* HI/Mo(111): RPBE//rev-vdW-DF2 (remark: the same calculation in rev-vdW-DF2 missed its lab check on binding energies) harmonic free energy of adsorption at 10 Pa (200 °C) 0.88 eV, harmonic free energy of adsorption at 10 Pa (300 °C) 1.10 eV, harmonic free energy of adsorption at 10 Pa (400 °C) 1.32 eV